Computed values

RPBE predicts that Sn_2 supported on the 0.5 ML (2×1) phase of O chemisorbed in the threefold hollows of W(110) (lowest form found, unreacted with the surface) (remark: the same calculation in r2SCAN+rVV10 missed its lab check) has an E$_b$/n relative to isolated adatoms (positive = attractive) of 0.00 eV, a reaction energy for cluster(N) → cluster(N−1) + isolated adatom, all adsorbed of -0.01 eV and a mean adsorption energy per atom relative to free atoms (positive = exothermic) of 2.82 eV.
r2SCAN ΔSCF gives the chlorine-magnesium pair (ClO–MgZr) in monoclinic zirconium(IV) oxide [No. 14] (charge -1, on the O site with 3 Zr at 2.05 to 2.16 Å, atom: Zr with 6 O at 2.05 to 2.26 Å and 1 Cl at 2.54 Å, 2.5 Å from the defect) (remark: such values missed their lab check, which had only other elements) a ΔE$_B$(Zr 3d) relative to the perfect crystal of -0.17 eV, a Zr 3d BE shift due to initial-state effects, relative to the perfect lattice of -0.12 eV and a ΔE$_B$(Zr 3d) due to final-state effects (vs. the pristine host) of -0.05 eV.
r2SCAN+rVV10 gives a freestanding (101)-oriented HfO$_2$ thin film 4 cation layers thick, cut from the ferroelectric orthorhombic Pca2_1 phase (polar axis c, 1×2 cell, with 1 × (O²⁻ added on the positive face and O²⁻ taken off on the negative face) per 73 Å² cell) (remark: not checked against measurements; it may have no barrier to the lower form; only metastable) a relative energy (vs. this slab's lowest-energy structure found) of 80 meV per cation.
r2SCAN predicts that an O atom (bonded to 2 Ga and 1 Zn; 3.10 Å from the defect) at an O vacancy (charge 0; the missing O was bonded to 2 Ga and 1 Zn; nearest metals Ga at 1.6 Å, Zn at 1.7 Å, Ga at 2.2 Å, Ga at 2.6 Å and In at 3.3 Å) in a-In–Ga–Zn–O with cation ratio In:Ga:Zn = 1:4:1 (remark: such values missed their lab check; a learned potential made the glass) has a C_Q(¹⁷O) of 5.81 MHz and an electric-field-gradient (EFG) asymmetry η of 0.29.